According to r2SCAN+rVV10, Cs4Cu3NiAs4 (P1) (remark: doubtful: it includes the strain energy of another functional's geometry) has a ΔEf of -0.4 eV/atom. At the DFT-PBEsol level, lithium zinc germanate (Li2ZnGeO4) (Pmn21) shows a ΔEf of -1.9 eV/atom.